First-principles data

We ran DFT-PBE on tetragonal Ti-Cu-Ga compound Ti₂CuGa in P4/mmm (at the lattice parameters of Ti₂CuAl) (remark: doubtful) and found that its Fermi-surface average of vF is 2.645 10⁵ m/s.
We ran DFT-r2SCAN on L12 TiPd3 in Pm-3m (+1.6% uniaxial strain along [001]) and found that its Fermi-surface average of vF is 2.680 10⁵ m/s, its Drude ħω_p (rms average over x, y and z) is 2.668 eV, its in-plane Drude plasma frequency is 2.637 eV, its c-axis Drude plasma frequency is 2.728 eV, its product of resistivity and electron mean free path, averaged over directions is 31.36 10⁻¹⁶ Ω m² and its ρλ figure of merit for basal-plane transport is 31.39 10⁻¹⁶ Ω m².
When ZnCu in P63/mmc is calculated with DFT-PBEsol (remark: doubtful), the Fermi-surface average of vF is 9.786 10⁵ m/s.
We ran MS2 on cubic Ti-Au-Al compound TiAu₂Al in Fm3̄m (at the lattice parameters of ScAu₂Al) (remark: doubtful) and found that its Fermi-surface average of vF is 4.658 10⁵ m/s.
When hexagonal Au-In-Sn compound AuIn₂Sn in P6̄m2 is calculated with DFT-r2SCAN (remark: doubtful), the Fermi-surface average of vF is 10.15 10⁵ m/s.
When cubic Nb-Mo compound NbMo in Pm3̄m is calculated with AM05 (remark: doubtful), the Fermi-surface average of vF is 8.664 10⁵ m/s.
We ran optB88-vdW on cubic Rb-In compound RbIn in Fd3̄m and found that its Fermi-surface average of vF is 4.469 10⁵ m/s.
When hcp Zr is calculated with DFT-PBEsol (remark: doubtful), the Fermi-surface average of vF is 2.937 10⁵ m/s.
When B2 ZrOs is calculated with DFT-r2SCAN (remark: doubtful), the Fermi-surface average of vF is 7.405 10⁵ m/s.
When hexagonal Ag-Sn compound AgSn₃ in P6̄m2 is calculated with DFT-PBE (remark: doubtful), the Fermi-surface average of vF is 10.01 10⁵ m/s.
When CaBa3 in Pm-3m is calculated with DFT-PBEsol (remark: doubtful), the Fermi-surface average of vF is 2.054 10⁵ m/s.
We ran DFT (LDA) on cubic Au-Pd compound Au₃Pd in Pm3̄m (at the lattice parameters of Au₃Cu) and found that its Fermi-surface average of vF is 10.16 10⁵ m/s.
When breithauptite (NiSb) in P63/mmc (at 15 GPa) is calculated with DFT (LDA) (remark: doubtful), the Fermi-surface average of vF is 6.837 10⁵ m/s.
When hcp Re in P6₃/mmc is calculated with LDA+SOC (remark: doubtful), the Fermi-surface average of vF is 4.991 10⁵ m/s.
We ran DFT-r2SCAN on hexagonal Ti-Ta-Ag compound TiTaAg₂ in P6̄m2 (at the lattice parameters of TiTaCu₂) (remark: doubtful) and found that its Fermi-surface average of vF is 2.939 10⁵ m/s.
We ran rSCAN on tetragonal Ag-Al compound AgAl₃ in P4/mmm (remark: doubtful) and found that its Fermi-surface average of vF is 9.863 10⁵ m/s.